{"compound": "amorphous ZrSiO4", "system": "reaction Si-O + NH3 → Si-NH2 + H-O of one molecule with one Si-O bond, at one 1.64 Å bond picked as typical, with the attacked Si bonded to 4 O, and the leaving O to 1 Si and 2 Zr at angles of 113° and 132° to the bond", "method": "r²SCAN+rVV10", "remark": "this method missed its lab check on reaction energies; a learned potential made the glass; other bonds change too; the search is unsure in glasses with a metal", "overall reaction energy from the free gas molecule and guest-free glass to the product (negative if downhill) [eV]": 1.08}
{"compound": "the reaction Al(iPr-amd)Cl* → AlCl* + iPr-amd* on Al-terminated NiAl(100)", "system": "iPr-amd: N,N'-diisopropylacetamidinate", "method": "RPBE//rev-vdW-DF2", "remark": "this method puts whole depositions too far uphill", "reaction energy with each species adsorbed separately [eV]": -1.02}
{"compound": "the reaction CH3* → CH2* + H* on Ir(100)", "method": "rev-vdW-DF2", "remark": "not checked against measurements", "reaction energy with each species adsorbed separately [eV]": -0.41}
{"compound": "reaction AlH(N(CH3)2)* → Al(N(CH3)2)* + H* on Al/Cu-terminated η2-CuAl(001) (axes b < c < a)", "method": "optB88-vdW//rev-vdW-DF2", "remark": "this method puts whole depositions too far uphill", "reaction energy with each species adsorbed separately [eV]": 0.24}
{"compound": "elementary step CH3C(O)CHC(CH2)O* → CH3C(O)CHCCH2* + O* on the Si-precovered (15.3 per nm²) Si-terminated IrSi(011) surface, axes b < a < c", "system": "1.57 nm² cell", "method": "RPBE//rev-vdW-DF2", "remark": "not checked against measurements; the surface itself rearranges; an adsorbed state may be short-lived; the layer is metastable", "reaction energy with each species adsorbed separately [eV]": -0.91}
{"compound": "the reaction SiIOCH(CH3)2* → SiOCH(CH3)2* + I* on Si/Ti-terminated Ti5Si3(0001)", "method": "optB88-vdW//rev-vdW-DF2", "remark": "not checked against measurements; the program warned about an electronic state", "reaction energy with each species adsorbed separately [eV]": -0.76}
{"compound": "Al(CH3)3Cl(a) + MoCl4(a) → Al(CH3)2Cl(a) + Mo(CH3)Cl4(a) on a Mo(111) surface", "method": "rev-vdW-DF2", "remark": "this method puts whole depositions too far uphill", "reaction energy with each species adsorbed separately [eV]": -1.58}
{"compound": "the reaction CHC(O)CHC(O)O* → CC(O)CHC(O)O* + H* on Rh(100)", "method": "r²SCAN+rVV10//rev-vdW-DF2", "remark": "not checked against measurements", "reaction energy with each species adsorbed separately [eV]": -0.02}
{"compound": "the reaction AlH2Cl* → AlHCl* + H* on Al-terminated D023-ZrAl3(110)", "method": "rev-vdW-DF2", "remark": "this method puts whole depositions too far uphill", "reaction energy with each species adsorbed separately [eV]": 0.18}
{"compound": "LaAlO3 in the amorphous state", "system": "reaction Al-O + H2 → Al-H + H-O of one molecule with one Al-O bond, at one 1.78 Å bond picked for a low transition state, with the attacked Al bonded to 4 O, and the leaving O to 3 Al and 1 La at angles of 91°, 92° and 175° to the bond", "method": "r²SCAN+rVV10", "remark": "this method missed its lab check on reaction energies; a learned potential made the glass; other bonds change too; the search is unsure in glasses with a metal; the attacked bond doesn't fully break", "overall reaction energy from the free gas molecule and guest-free glass to the product (negative if downhill) [eV]": 0.49}
{"compound": "amorphous Al2O3 slab carrying 7.2 F atoms per nm² of surface", "system": "etch step *AlF2 + *O + HF(g) + H2O(g) → *AlF2-F + *O-H + H2O(g), where F is shared with Al (HF splitting its H-F bond over AlF2 and O, with H2O as the proton's relay), at a site with one Al that starts bonded to F at 1.65, F at 1.72, O at 1.79 and O at 1.82 Å, 1.11 nm² cell", "method": "rev-vdW-DF2//r²SCAN+rVV10", "remark": "not checked against measurements; one patch of a glass that a learned potential made; one site of one small amorphous model; other bonds change too; the surface is metastable, as it has a lower form", "ΔE_rxn with reactants and products at infinite separation [eV]": -0.59, "reaction energy E_rxn (separated reactants to separated products, best of the sites sampled) [eV]": -1.85, "reaction energy from separated reactants to adsorbed products [eV]": -1.56}
{"compound": "silicon-rich amorphous SiN:H containing 13 at.% hydrogen (modeled as Si52N56H16)", "system": "reaction Si-N + HBr → Si-Br + H-N of one molecule with one Si-N bond, at one 1.78 Å bond picked for a low transition state, with the attacked Si bonded to 3 N and 1 Si, and the leaving N to 3 Si at angles of 103° and 113° to the bond", "method": "PBE0-D3(BJ) on r²SCAN+rVV10 geometries", "remark": "the same calculation in r2SCAN+rVV10 missed its lab check on reaction energies; the glass is a bond-switching model; the attacked bond doesn't fully break", "overall reaction energy from the free gas molecule and guest-free glass to the product (negative if downhill) [eV]": -0.89}
{"compound": "slab of Ge(110) whose top-layer atoms are each capped with one H", "system": "etch step (*Ge)(*GeH)2GeI + HI(g) → (*GeH)2GeI2 + *GeH (HI breaking the Ge-Ge back bond), 1.36 nm² cell", "method": "RPBE//r²SCAN+rVV10", "remark": "not checked against measurements; other bonds change too", "energy of reaction (infinitely separated reactants to product) [eV]": 0.09}
{"compound": "fluorinated m-HfO2(-111) with 18.3 F/nm²", "system": "etch step *HfF4 + *O + HF(g) + H2O(g) → *HfF4-F + *O-H + H2O(g) (HF splitting its H-F bond over HfF4 and O, with H2O as the proton's relay), at a site where one Hf atom starts bonded to O at 1.96, O at 1.98, O at 2.22, F at 2.01, F at 2.05, F at 2.14, F at 2.34 Å, 1.31 nm² cell", "method": "HSE06-D3(BJ)//r²SCAN+rVV10", "remark": "not checked against measurements; an adsorbed atom ends beneath the surface; other bonds change too; the surface is metastable, as it has a lower form", "reaction energy ΔE = E(separated products) − E(separated reactants), best site found [eV]": -0.08}
{"compound": "Al(N(CH3)2)3* + RuCl4* → Al(N(CH3)2)3Cl* + RuCl3* on the Al/Ru-terminated RuAl(110) surface", "method": "optB88-vdW//rev-vdW-DF2", "remark": "this method puts whole depositions too far uphill", "reaction energy with each species adsorbed separately [eV]": 0.59}
{"compound": "CH3N(ads) → CH3(ads) + N(ads) on NiSi(010) (Ni/Si termination, b < a < c)", "method": "rev-vdW-DF2", "remark": "not checked against measurements", "reaction energy with each species adsorbed separately [eV]": -0.40}
{"compound": "dissociation of SiI2N(CH3)2* into SiIN(CH3)2* and I* on the Si-terminated HfSi(210) surface (lattice parameters b < c < a)", "method": "RPBE//rev-vdW-DF2", "remark": "not checked against measurements", "reaction energy with each species adsorbed separately [eV]": -0.27}
{"compound": "otherwise H-covered Si(001)-2×1", "system": "reaction F* + H* → HF(g) (recombinative desorption) at facing atoms of two dimer rows (Ge-F and Ge-H), 2.36 nm² cell", "method": "r²SCAN+rVV10", "remark": "not checked against measurements; a state with two lone dangling bonds may have a lower, spin-polarized form", "reaction energy ΔE with the products at infinite separation [eV]": 2.10, "surface reaction energy before desorption of the gaseous product [eV]": 1.90, "desorption energy E_des of the gaseous product [eV]": 0.20}
{"compound": "surface reaction SiH2I2* → SiHI2* + H* over PtSi(011), Si-terminated, axes b < a < c, with a preadsorbed Pt density of 17.7 per nm²", "system": "1.58 nm² cell", "method": "r²SCAN+rVV10//rev-vdW-DF2", "remark": "not checked against measurements; an adsorbed state may be short-lived; it may split as it lands; a pose with a barely broken bond is lower", "reaction energy with each species adsorbed separately [eV]": -1.31}
{"compound": "chd* → cyclo[CH2CHCHCHCHCH]* + H* on the (0001) facet of Ru precovered with 5.9 Cl per square nanometre", "system": "1.02 nm² cell, chd: 1,3-cyclohexadiene", "method": "RPBE//rev-vdW-DF2", "remark": "not checked against measurements", "reaction energy with each species adsorbed separately [eV]": -0.24}
{"compound": "As2Se3 in the amorphous state", "system": "reaction As-As + H2 → As-H + H-As of one molecule with one As-As bond, mean over 2 typical bonds", "method": "r²SCAN on r²SCAN+rVV10 geometries", "remark": "the same calculation in r2SCAN+rVV10 missed its lab check on reaction energies; a learned potential made the glass; many such bonds gave no path", "overall reaction energy from the free gas molecule and guest-free glass to the product (negative if downhill) [eV]": 0.60}
{"compound": "reaction Hf(MeCp)N* → HfN* + (MeCp)* on Hf/N-terminated HfN(100)", "method": "RPBE//rev-vdW-DF2", "remark": "this method puts whole depositions too far uphill", "reaction energy with each species adsorbed separately [eV]": 0.79}
{"compound": "hydroxylated In2O3 (bixbyite) (111), 3.4 bridging OH/nm^2", "system": "reaction O-H* + O-GaMe2* → (O)2GaMe* + CH4 (later ligand exchange; following O-H* + GaMe3 → O-GaMe2* + CH4; the grafted Ga is bonded to one O and one OH of the surface), 1.78 nm² cell", "method": "r²SCAN+rVV10", "remark": "not checked against measurements", "E_rxn to the isolated products, best site sampled [eV]": 0.50}
{"compound": "hydroxylated α-cristobalite SiO2(101) with 4.9 single silanols per nm²", "system": "reaction O-AlMeCl* + OH → O-AlMe(OH)* + Cl (ligand's substitution by a radical; following O-H* + AlMe2Cl → O-AlMeCl* + CH4; the grafted Al is bonded to one O and one OH of the surface), 1.63 nm² cell", "method": "r²SCAN+rVV10", "remark": "not checked against measurements", "energy of the separated products relative to the separated reactants [eV]": -0.51, "reaction energy from separated reactants to adsorbed products, before desorption [eV]": -1.05, "E_des of the gaseous product [eV]": 0.55}